Calculated properties

formula	space group	case	functional	remark	result
TiAg2Al	-	(110) film, about 8 Å thick	vdW-DF-C09	doubtful	near-Fermi-level density of states (DOS, window half-width ≈ 0.2 eV) 0.806 states/eV per atom; spin polarization near the Fermi level 12.01 %
TiCu2Al	Fm-3m	Sn substituting for Al, 1 in 8	LDA	doubtful: it includes the strain energy of another functional's geometry	energy of substitution 0.8 eV
CaH2PbO2Br2	Cm, No. 8	-	MACE-MPA-0 (machine-learned potential)	-	GH 7.74 GPa; Hill-averaged Young's modulus 21.13 GPa; Hill-averaged Poisson ratio 0.365; polycrystalline longitudinal elastic wave velocity vl 2.761 km s⁻¹; shear sound speed (polycrystalline) 1.273 km s⁻¹; Debye temperature from elastic constants 159.6 K
ordered Sr0.75Ca0.25ZnO2	Pm, No. 6	-	r2SCAN	-	formation energy from the elements -2.4 eV atom⁻¹
Mo3W2Ta	P4/mmm, No. 123	neutral W-on-Ta antisite (W_Ta), 24-atom cell, from the pure elements	PET-OMat-S (machine-learned potential)	-	formation energy E_f 0.4 eV
Zn3YCa2	-	(110) slab, about 8 Å thick, with Ba for the outermost Ca	rev-vdW-DF2	-	work function Φ 2.8 eV
ordered InTe0.5Se0.5	P-3m1, No. 164	2D sheet, 2 layers	LDA	-	VBM depth below vacuum 5.6 eV
Ba3LaO4	P-1	Cl substituting for O (next to 4 Ba and 2 La), 1 in 16	WC	-	near-Fermi-level density of states (DOS, window half-width ≈ 0.4 eV) 0.259 states/eV per atom
SnIrU	P-62m, No. 189	neutral Ir-on-U antisite (Ir_U), 27-atom cell	r2SCAN	-	near-Fermi-level density of states (DOS, window half-width ≈ 0.4 eV) 0.827 states/eV per atom; spin polarization near the Fermi level 47.19 %; net spin magnetic moment per cell 15.75 μB; maximum spin magnetic moment on a single atom 2.065 μB
Pd4CuSn	C2/m	(010) surface, 8.6 Å film	HSE06	-	near-Fermi-level density of states (DOS, window half-width ≈ 0.2 eV) 0.295 states/eV per atom
Ti2PtNi2	P4/mbm	(100) surface, 13.4 Å film	vdW-DF3-opt2	-	theoretical band gap Eg 0.0 eV
Al2AgCuTe4	I-4, No. 82	-	BEEF-vdW	-	K0 43 GPa